Simulation summary

Sn2Pb3SeTe4 [I4/mmm, #139] | MACE-MPA-0 (machine-learned potential) | volume: 33.3 A^3/atom